* rhombohedral SeZn (space group R3m), (112̄0) facet, t_film = 4.0 Å: HISS electron affinity χ 2.9 eV; vs experimental value: SeZn (cubic, F-43m): electron affinity 4.09 eV
* ZnVO3 (space group P-1), (001) surface, 19.9 Å film: r2SCAN+rVV10 calculated band-gap energy 0.8 eV
* monoclinic Co₂Cu₆NiPt (space group Pm): r2SCAN+rVV10 average DOS within approximately ±0.4 eV of the Fermi level 0.535 states/eV per atom, spin polarisation in the vicinity of the Fermi level -25.17 %, largest atomic spin magnetic moment 1.991 Bohr magnetons
* CaBiS2Cl (space group C2/m), Ge substituting for Bi, 1 in 6: DFT-r2SCAN unit-cell edge length a 13.37 angstrom, unit-cell edge length b 3.984 angstrom, c-axis length 9.991 angstrom, average of the 5 shortest interatomic distances from the doping site 2.670 angstrom, change in average atomic volume -0.560 %
* tetragonal Co₃Pd₅ (space group P4/mmm), point defect Ir_Co (site 2 of 2), Ir doping level: 8.33%: DFT-PBEsol average DOS within approximately ±0.4 eV of the Fermi level 1.179 states/eV per atom, spin polarisation in the vicinity of the Fermi level -57.78 %, total spin magnetic moment of the cell 28.09 Bohr magnetons, largest atomic spin magnetic moment 2.030 Bohr magnetons
* tetragonal BrCsO₄ (space group I4₁/amd), (001) facet, t_film = 14.8 Å: BLYP IP 7.1 eV
* tetragonal Nb₃Pd₂ (space group I4/mmm), (101) facet, t_film = 5.5 Å: DFT-r2SCAN γ_surf 2.3 J m⁻²
* rhombohedral CaIMgSb (space group R3̄m), two-dimensional crystal, layer count 1: r2SCAN+D3(BJ) hole eff. mass (directional harmonic avg.) 0.322 m0
* cubic Ba₂LaO₆Rh (space group Fm3̄m): DFT-HSE06 largest atomic spin magnetic moment 1.298 Bohr magnetons
* rhombohedral MnS₃SeY₂ (space group R3̄m): PET-OMat-S (machine-learned potential) B0 61 GPa
* cubic GeV₇ (space group Pm3̄), point defect As_Ge, sublattice concentration 1/4: DFT-PBEsol substitution energy -0.4 eV
* rhombohedral Ru₃Ta (space group R3̄m): DFT-PBEsol average DOS within approximately ±0.4 eV of the Fermi level 1.082 states/eV per atom
* Cs2PdSeTe (space group Imm2), neutral Pd-on-Te antisite, 35-atom cell: DFT-r2SCAN average displacement of first-nearest-neighbor atoms away from the defect site 0.003 angstrom, largest displacement magnitude among host-lattice atoms 0.128 angstrom
* monoclinic AsBaPt₂Sb (space group P2₁/m), (010) facet, t_film = 6.9 Å: DFT-PBEsol (remark: doubtful: the cell's symmetry or starting geometry may have kept it from a lower structure) vacuum work function 3.7 eV
* In6PSb5 (space group Cm): revTPSS calculated occupied-unoccupied gap 0.000 eV
* cubic Al₂CMo₃ (space group P4₁32), point defect Si_Al, sublattice concentration 1/8: MS1 average DOS within approximately ±0.4 eV of the Fermi level 0.592 states/eV per atom